Calculated properties

r2SCAN gives W incorporated on the Al sublattice in AlCu [C2/m, #12] (the 4i Al site whose nearest neighbor is Cu at 2.43 Å, cell with β = 125°) (remark: not checked against measurements) a relative formation energy of W (most stable site = 0) under extreme Cu-rich conditions, at which a native defect forms at no energy cost of 0.84 eV, a relative formation energy of W (most stable site = 0) under extreme Al-rich conditions, at which a native defect forms at no energy cost of 1.75 eV and a formation energy relative to the most stable W site, at the midpoint of the chemical potential range of 1.30 eV.